According to DFT-PBEsol, wurtzite GaN co-doped with Sr (4.17% of cation sites) and Ge (4.17% of cation sites) (zero pressure, one Ga44Sr2Ge2N48 SQS) (remark: not checked against measurements) has a unit-cell dimension a of 3.211 Å and a unit-cell edge c of 5.225 Å.
According to harmonic transition-state theory on rev-vdW-DF2, N2O(a) → NO(a) + N(a) on Ru(0001) precovered with 1.3 2,3-dimethylbutadiene/nm² (1.59 nm² cell, dmbd: 2,3-dimethylbutadiene) (remark: this method missed its lab check on clean surfaces' barriers) has a log10 k_f(200 °C) in s⁻¹ of 12.9, a log10 k_f(300 °C) in s⁻¹ of 12.9, a log10 k_f(400 °C) in s⁻¹ of 12.9, a log10 of the backward rate constant in site⁻¹ s⁻¹ at 300 °C and unit coverages of -6.6 and a log₁₀ of the reaction probability per gas-surface collision at 300 °C, without blocking by the layer of 0.0.
At the HISS level, C on Si's site near the interface of nitrided SiO2 on the polar faces of 4H-SiC (1.1 Å into the 4H-SiC from interface 2, the C face, (000-1), of 4H-SiC against nitrided SiO2, at a site bonded to 2 C + 2 N, Fermi level at the VBM of 4H-SiC, against graphite and Si) (remark: one site in one model; includes a wider rearrangement of the stack; not checked against measurements) shows a formation energy (q = 0) of 5.64 eV.
According to r²SCAN+rVV10, the reaction N2H4(g) + Cl* → N2H3* + HCl(g) (exchange with a surface group; the molecule's H atom bonds to the surface group's Cl atom, and the rest of the molecule stays on the surface) at a surface Ga atom on H-passivated GaN(0001), except at the reaction site (H coverage of 3/4 monolayer, adjacent Ga-H group, surface supercell of 1.05 nm²) (remark: the saddle covers only part of the step) has a d(H–Cl) at the TS (bond formed) of 3.60 Å, a TS bond length of the N–H bond that is cleaved of 1.02 Å, a TS bond length of the Ga–Cl bond that is cleaved of 2.28 Å and a lower bound on the magnitude of the imaginary frequency at the transition state of 39 cm-1.
According to RPBE//rev-vdW-DF2, HI* → H* + I* on Si-terminated tetragonal MoSi2(112) with 6.5 I/nm² precoverage (cell cross-section 1.24 nm^2) (remark: not checked against measurements; the surface itself rearranges; the layer rearranges into a lower form than its reference; the layer rearranges into a higher form than its reference, and a lower one may exist; the layer has a lower arrangement that the search missed) has a reaction energy for separately adsorbed reactants and products of 0.26 eV.
According to HSE06 ΔSCF on r²SCAN+rVV10 geometries, a C atom (in C2H3O2; bonded to 2 O and C) of reacted acetic acid (split into C2H3O2 (on Zn) and H (on O)) on bare wurtzite ZnO(10-10) (coverage 0.75 per nm²) (remark: other products may be lower; less sure, as electrons probably drifted into a level that the hole pulls down) has an E_B(C 1s) (adsorbate-free surface E_vac = 0, calibrated to one experimental line) of 293.94 eV.
According to HSE06-D3(BJ)//r²SCAN+rVV10, the etch step (*Ge)GeCl3 → *GeCl + GeCl2(g) (GeCl2 leaving; once the site has reacted with 2 HCl) on Ge(100)-2×1 with the dangling bond of every dimer atom saturated by one H (supercell cross-section 1.28 nm²) (remark: its k-points omit Γ, so the gap may be too wide; may include the relief of strain in an etched pit) has a theoretical post-step slab gap (thin slab, incl. surface states, free of gaseous products) of 1.87 eV, an E_HOMO − E_vac of the slab (after the step, any gaseous product desorbed) of -5.33 eV and a bottom of the slab's unoccupied states relative to vacuum at the end of the step, with any evolved gas removed of -3.46 eV.
According to PBEsol on HSE06 geometries, C replacing O neighboring Si replacing Al in corundum (Al2O3) (charge 0, spin 1/2, about C1 symmetry, nucleus: Al with 5 O at 1.88 to 2.02 Å and 1 C at 1.92 Å, 1.92 Å from the atom with the most spin) has an e²qQ/h of ²⁷Al of -12.6 MHz and a Voronoi spin population of the atom of 0.014 electrons.
According to r²SCAN-D4/SMD//B3LYP-D4, the oxidation of SiH(GeH3)2-H (a cluster analogue of SiGe) at its Si-H bond by ethaneperoxoic acid in aqueous media (concerted oxidation with 3 additional explicit waters, etchant concentration 1 mol L⁻¹) (remark: this method missed its lab check; the change with temperature is unreliable; another saddle is lower in this method) has a log10 of the pseudo-first-order Eyring rate constant per bond in s⁻¹ at 80 °C and 1 mol/L etchant of -1.3.
According to DFT-r2SCAN, a Ga atom (bonded to 5 O; 2.70 Å from the defect) at interstitial H (charge -1; as a hydroxyl; nearest metals Ga at 2.4 Å, Ga at 2.5 Å, Ga at 2.7 Å, Ga at 2.9 Å and Ga at 3.2 Å) in amorphous form of Ga2O3 (remark: not checked against measurements; a learned potential made the glass; metals trap two of the electrons; includes a lasting rearrangement of the glass; without the cell's charged background, about 0.2 eV higher per unit of positive charge; with the core hole its sign may differ) has an initial-state chemical shift of the Ga 1s binding energy from its mean in the defect-free film of 0.13 eV and a Ga 1s BE shift (initial state only, same atom, defective minus pristine) of -0.30 eV.
According to r²SCAN with HSE06 band edges, Bi replacing Ge in tetragonal GeO2 (μ_i = μ_i(pure element) for every species) (remark: not checked against measurements) has a defect formation energy E^f for a mid-gap Fermi level of 4.14 eV and a ground-state defect charge for E_F − E_V = E_g/2 of 1 e.
According to optB86b-vdW, a stack of WS2, MoS2 and WS2 (bottom to top) in AbA CaC AcA stacking (sites lettered from the bottom, anions in capitals, strained to a common lattice) (remark: not checked against measurements; this method probably binds layers somewhat too strongly) has a layer-layer binding energy per vdW interface of 25.21 meV/Å^2.
At the PBEsol ΔSCF on r²SCAN+rVV10 geometries level, a C atom (in C2H5; bonded to 3 H and C) of reacted AlEt3 (split into C4H10Al (on Al and N) and C2H5 (on Al)) on clean (10-10) surface of AlN (surface coverage 1.08 nm⁻²) (remark: its lab check passed, but had no case like this; other products may be lower) shows an E_B(C 1s) (adsorbate-free surface E_vac = 0, calibrated to one experimental line) of 289.67 eV.
According to ωB97M-V/C-PCM//B3LYP-D4, the wet-etch step in which aqueous H3PO4 breaks the Ga-N bond of [Ga(OH)3-NH2]⁻ (model cluster for GaN at high pH) (3 extra explicit H2O, [etchant] = 1 M, incoming ligand coordinates to the metal first) (remark: this method missed its lab check; the change with temperature is unreliable; the metal has fewer neighbors than in many solids, so may react far more easily than its film; the metal may hold too few waters; ωB97M-V's barriers on metals are below measured ones) has a log10 of the pseudo-first-order Eyring rate constant per bond in s⁻¹ at 80 °C and 1 mol/L etchant of 10.3 and a log10 of the pseudo-first-order Eyring rate constant per bond in s⁻¹ at 160 °C and 1 mol/L etchant of 10.9.
According to DFT-r2SCAN, the Σ19 (331)[1-10] symmetric tilt grain boundary in fcc Ir (pulled along its normal at 0 K with the lateral lattice held, 28-site bicrystal 2.7 Å across at its narrowest with boundaries 13 Å apart, 450 eV cutoff, strain counted from the clean bicrystal's length) (remark: not fully relaxed) has a distance from the center of the largest void to the nearest nucleus at 15% strain of 2.5 Å and a largest lateral slip between neighbouring atoms at 15% strain of 0.8 Å.
At the DFT-HSE06 level, Ga replacing Zr in monoclinic ZrO2 (P2_1/c) (charge +1, spin 1, about C1 symmetry, nucleus: O with 3 Zr at 2.03 to 2.18 Å, 2.89 Å from the atom with the most spin) (remark: a lower, rearranged state exists) shows a site-projected net spin of p character (PAW sphere) of 0.023 electrons.